Simulation summary

r2SCAN meta-GGA run on intermetallic LiPd2Ag2 [No. 166] finished: phonon-limited resistivity at 300 K along the best direction = 2.95 μΩ cm, ratio of the highest to the lowest resistivity by direction = 2.90, phonon-limited resistivity at 77 K by Ziman's formula in r2SCAN = 0.64 μΩ cm, rise of the phonon-limited resistivity with temperature at 300 K in r2SCAN = 0.36 % per K, Drude lifetime of the electrons at 300 K in r2SCAN = 33.2 fs, plasma energy in r2SCAN = 6.25 eV
GGA-PBEsol run on intermetallic LiCu2 [No. 139] finished: phonon-limited resistivity at 300 K along the best direction = 3.14 μΩ cm, ratio of the highest to the lowest resistivity by direction = 2.53, phonon-limited resistivity at 77 K by Ziman's formula = 0.52 μΩ cm, rise of the phonon-limited resistivity with temperature at 300 K = 0.39 % per K, Drude lifetime of the electrons at 300 K = 21.9 fs, plasma energy in PBEsol = 7.54 eV
r2SCAN meta-GGA run on Cl2NSc2 [No. 164] finished: phonon-limited resistivity at 300 K along the best direction = 26.98 μΩ cm, ratio of the highest to the lowest resistivity by direction = 80.78, phonon-limited resistivity at 77 K by Ziman's formula in r2SCAN = 2.62 μΩ cm, rise of the phonon-limited resistivity with temperature at 300 K in r2SCAN = 0.44 % per K, Drude lifetime of the electrons at 300 K in r2SCAN = 11.2 fs, plasma energy in r2SCAN = 3.29 eV
GGA-PBEsol run on tantalum telluride (Ta2Te) [No. 129] finished: phonon-limited resistivity at 300 K along the best direction = 115.98 μΩ cm, ratio of the highest to the lowest resistivity by direction = 2.29, phonon-limited resistivity at 77 K by Ziman's formula = 27.61 μΩ cm, rise of the phonon-limited resistivity with temperature at 300 K = 0.35 % per K, Drude lifetime of the electrons at 300 K = 5.4 fs, plasma energy in PBEsol = 2.52 eV
GGA-PBEsol run on ZrTiAs [I4/mmm] finished: phonon-limited resistivity at 300 K along the best direction = 15.42 μΩ cm, ratio of the highest to the lowest resistivity by direction = 3.75, phonon-limited resistivity at 77 K by Ziman's formula = 2.24 μΩ cm, rise of the phonon-limited resistivity with temperature at 300 K = 0.386 % per K, Drude lifetime of the electrons at 300 K = 18.5 fs, plasma energy in PBEsol = 3.60 eV
GGA-PBEsol run on intermetallic LiRe2Rh3 [No. 187] finished: phonon-limited resistivity at 300 K along the best direction = 12.03 μΩ cm, ratio of the highest to the lowest resistivity by direction = 4.85, phonon-limited resistivity at 77 K by Ziman's formula = 2.28 μΩ cm, rise of the phonon-limited resistivity with temperature at 300 K = 0.37 % per K, Drude lifetime of the electrons at 300 K = 8.2 fs, plasma energy in PBEsol = 6.05 eV
GGA-PBEsol run on CInNb2 MAX phase finished: phonon-limited resistivity at 300 K along the best direction = 17.22 μΩ cm, ratio of the highest to the lowest resistivity by direction = 1.81, phonon-limited resistivity at 77 K by Ziman's formula = 2.33 μΩ cm, rise of the phonon-limited resistivity with temperature at 300 K = 0.40 % per K, Drude lifetime of the electrons at 300 K = 13.6 fs, plasma energy in PBEsol = 4.22 eV
GGA-PBEsol run on LaBr [P63/mmc] finished: phonon-limited resistivity at 300 K along the best direction = 13.15 μΩ cm, ratio of the highest to the lowest resistivity by direction = 14.82, resistivity at 300 K of a square wire 8 nm wide = 24.0 μΩ cm